First-principles data

formula  space group  system  method  remark  result
La<sub>2</sub>Pd<sub>4</sub>CuGa<sub>3</sub>  P-4m2  neutral gallium on the palladium site (site 2 of 3), 30-atom cell, chemical potentials of the pure elements  SevenNet-0 (machine-learned potential)  doubtful: it relaxed to a cell whose proportions differ from the given one's by over 8%  energy of formation 0.33 eV
Pb2SeTe  C2/m  (010) surface, 17.8 Å film  r2SCAN  -  conduction band minimum below the vacuum level 3.81 eV
CsMnCrF<sub>6</sub>  P312  -  LDA+U  -  largest single-site spin moment (m<sub>max</sub>) 4.545 μB
Hg2Zn5S6Te  R3m  Bi substituting for S (site 2 of 6), 1 in 18  r2SCAN+D3(BJ)-ATM  -  theoretical HOMO-LUMO energy gap ΔE<sub>HL</sub> 0.000 eV
HfTi<sub>3</sub>Cu<sub>2</sub>  P4mm  -  r2SCAN  -  average volume per atom 16.0 A^3/atom
GaAlAs<sub>2</sub>  P3m1  neutral aluminum monovacancy (site 3 of 3), 36-atom cell, chemical potentials of the pure elements  PBEsol  doubtful  energy of formation 3.73 eV
CeCr<sub>4</sub>Mn<sub>3</sub>O<sub>12</sub>  Im-3  -  MS0  not the ground state  spin polarisation in the vicinity of the Fermi level -15.10 %; largest single-site spin moment (m<sub>max</sub>) 3.795 μB
CaPd<sub>6</sub>Cu<sub>6</sub>  C2/m  -  r2SCAN+SOC  -  N(E) within ~0.4 eV of E<sub>F</sub> 0.341 states/eV per atom
A15 Nb<sub>3</sub>Al  Pm-3n  -  PBEsol  -  N(E) within ~0.4 eV of E<sub>F</sub> 1.252 states/eV per atom
RbCuO2  Cmcm  (100) surface, 9.7 Å film  PBEsol  -  specific surface energy 0.23 J m⁻²
(110) Tl<sub>2</sub>GeF<sub>6</sub> surface  Fm-3m  d<sub>slab</sub> = 9.0 Å  r2SCAN  -  mean nearest-neighbour distance 2.054 Å; height difference between the highest and lowest nuclei in the film 8.375 Å; minimum interatomic distance 1.794 Å
Y<sub>3</sub>AuZn<sub>2</sub>  P-3m1  -  PBEsol  without LO-TO splitting  maximum zone-center phonon frequency (no LO-TO splitting) 164 cm^-1